DFT results

With r²SCAN+rVV10, we obtain for trigonal Mg₂AgCs₃Cl₈ (#164) a nearest-neighbour Mg–Cl distance of 2.28 angstrom, a nearest-neighbour Ag–Cl distance of 2.73 angstrom and a nearest-neighbour Cs–Cl distance of 3.30 angstrom.
With r²SCAN+rVV10, we obtain for monoclinic C₈H₄Br₂O₂ (#15) a slope of Eg versus pressure of -157 meV/GPa, a computed dE_g/d ln V of 1.97 eV, a computed volume deformation potential of the minimum direct band gap of -0.08 eV and a modulus of hydrostatic compression of 12.5 GPa.
With r2SCAN meta-GGA, we obtain for Ti3Mn8In (Cm) a plasma frequency ωp of 1.46 eV, a square root of the mean-square Fermi velocity of 1.41 ×10⁵ m/s, an electrical resistivity times electron MFP of 35.5 ×10⁻¹⁶ Ω m², a ħω_p,min of 0.93 eV, a maximum plasma energy ħω_p of 1.85 eV and a ρ × λ (best axis) of 22.5 ×10⁻¹⁶ Ω m².
With r²SCAN+rVV10, we obtain for monoclinic C₉H₁₀N₂OS (#4) a mean Bader charge on carbon atoms of 0.14 e, a mean Bader charge on hydrogen atoms of 0.10 e, a mean Bader charge on oxygen atoms of -1.36 e, a mean Bader charge on nitrogen atoms of -1.32 e and a mean Bader charge on sulfur atoms of 1.66 e.
With r2SCAN meta-GGA, we obtain for Fe5Co2 (C2/m) an average QTAIM atomic volume of Fe of 11.4 Å³ and an average QTAIM atomic volume of Co of 11.6 Å³.
Calculations on trigonal Pt₂LaCaAs₂ (#164) with r2SCAN meta-GGA yield an average QTAIM atomic volume of Ca of 13.6 Å³, an average QTAIM atomic volume of La of 20.9 Å³, an average QTAIM atomic volume of Pt of 25.9 Å³ and an average QTAIM atomic volume of As of 22.8 Å³.
Calculations on monoclinic TlKGeS₃ (#12) with r²SCAN+rVV10 yield an electron effective mass of 1.10 m0.
Calculations on NaLi2ZnF6 (C2/c) with r2SCAN meta-GGA yield an E_hull of 44 meV per atom, a cohesive energy of 3.72 eV atom⁻¹ and a ρ of 3.12 g cm⁻³.
Calculations on triclinic CeAg₂RbCl₈ (#2) with r²SCAN+rVV10 yield an effective electron mass at 12° to the a direction of 1.1 m0 and an electron effective mass at 8° from [111] of 13 m0.
With r2SCAN meta-GGA, we obtain for cubic AlCr (#227) a spacing between the uppermost valence band and the next one of like spin of 0.00 eV.
Calculations on tetragonal Ga₂RhV (#123) with r2SCAN meta-GGA yield a principal component of the electric field gradient at the gallium site of -2.22 ×10²¹ V/m², a η of the EFG at Ga of 0.00, a magnitude of the Ga quadrupole coupling constant of 9.19 MHz and a max. NQR freq. (Ga) of 4.60 MHz.
Calculations on trigonal WSnZnO₆ (#163) with r2SCAN meta-GGA yield an electron effective mass in the ab plane of 1.8 m0 and an electron effective mass along the c axis of 1.0 m0.
With r2SCAN meta-GGA, we obtain for Mg4PdAg (P4/mmm) a lightness (L*) of 86, an a* value of -1, a CIELAB yellow-blue coordinate b* of -2 and a CIELAB chroma C* of 2.
With r2SCAN meta-GGA, we obtain for tetragonal Ga₂CuPd₉ (#123) a nearest-neighbour Pd–Cu distance of 2.72 angstrom, a shortest Pd–Pd distance of 2.72 angstrom and a nearest-neighbour Pd–Ga distance of 2.73 angstrom.
With r2SCAN meta-GGA, we obtain for tetragonal zinc tetracyanonickelate(II) (#132) a magnitude of the N quadrupole coupling constant of 2.22 MHz and a max. NQR freq. (N) of 1.86 MHz.
With r2SCAN meta-GGA, we obtain for trigonal SnAlO₃ (#162) a nearest-neighbour Al–O distance of 1.90 angstrom and a nearest-neighbour Sn–O distance of 1.97 angstrom.
With HSE06 hybrid DFT, we obtain for Co2Ti3W(PO4)6 (R3) a largest magnitude of the magnetisation integrated over one Co-centred atomic sphere of 2.70 μB, a largest magnitude of the magnetisation integrated over one W-centred atomic sphere of 1.35 μB and a largest magnitude of the magnetisation integrated over one Ti-centred atomic sphere of 0.67 μB.
With r2SCAN meta-GGA, we obtain for tetragonal SnZn₃Au₄La₂ (#115) a formation energy from the elements of -0.63 eV atom⁻¹.
With r²SCAN+U, we obtain for monoclinic FeCoGe₂O₆ (#15) a mean Bader charge on cobalt atoms of 1.45 e, a mean Bader charge on iron atoms of 1.52 e, a mean Bader charge on germanium atoms of 2.44 e and a mean Bader charge on oxygen atoms of -1.31 e.
With r2SCAN meta-GGA, we obtain for BaZnGa2Sn (Imm2) (remark: metallic, and in good metals electrons carry most of the heat) a Pugh's ratio B/G of 1.80, a vl of 3.72 km/s, a transverse wave speed cT of 2.10 km/s, a mean sound velocity vm of 2.34 km/s, a Debye temperature (ΘD) of 241 K and a lower limit of lattice thermal conductivity of 0.53 W/(m·K).
Calculations on NbCo4Ni (F-43m) with r2SCAN meta-GGA yield a R(450 nm) of 54 %, a R(550 nm) of 62 %, a R(633 nm) of 56 % and a R(650 nm) of 55 %.
Calculations on cubic CrAl₂S₄ (#227) with r2SCAN meta-GGA yield a plasma frequency ωp of 1.41 eV, a square root of the mean-square Fermi velocity of 1.80 ×10⁵ m/s, an electrical resistivity times electron MFP of 51.0 ×10⁻¹⁶ Ω m² and a current spin polarisation P of 100 %.
With r²SCAN+U, we obtain for monoclinic CeAsO₃ (#11) a mean Bader charge on cerium atoms of 2.22 e, a mean Bader charge on arsenic atoms of 1.71 e and a mean Bader charge on oxygen atoms of -1.31 e.
With r²SCAN+rVV10, we obtain for Y3InS (Cmcm) a nearest-neighbour Y–S distance of 2.67 angstrom and a nearest-neighbour Y–In distance of 3.18 angstrom.
With r2SCAN meta-GGA, we obtain for orthorhombic Ru₃Tb₂Ge₅ (#72) an average interband dielectric loss factor ε″ over the 800–2500 nm band of 26.
Calculations on Ra2Fe2O5 (P4/mmm) with r²SCAN+U yield an electron effective mass in the ab plane of 0.94 m0 and an electron effective mass along the c axis of 0.65 m0.
With r2SCAN meta-GGA, we obtain for Y5Rh2Bi (I4/mcm) a computed band gap including spin-orbit coupling of 0.00 eV.
Calculations on Zr2IrPt3Si4 (P-4m2) with r2SCAN meta-GGA yield a volume of 16.0 Å³/atom.
Calculations on tetragonal Bi₄Pd₁₅Zr (#123) with r2SCAN meta-GGA yield a mean Bader charge on zirconium atoms of 1.83 e, a mean Bader charge on palladium atoms of -0.29 e and a mean Bader charge on bismuth atoms of 0.63 e.
Calculations on hexagonal Sn₃La₅Cl (#193) with r2SCAN meta-GGA yield a real part ε1 of the complex permittivity for 633 nm light of 6.6 and an imaginary dielectric function ε2(633 nm) of 14.
Calculations on Ca3NBr3 (P21/m) with r²SCAN+rVV10 yield an electron mass parallel to the b-axis of 0.51 m0, an electron effective mass along [100] of 0.60 m0 and a conduction-band effective mass normal to the (001) plane of 1.8 m0.
With r2SCAN meta-GGA, we obtain for tetragonal Al₄Nb₂Zr (#139) a R(450 nm) of 52 %, a R(550 nm) of 51 %, a R(633 nm) of 49 % and a R(650 nm) of 50 %.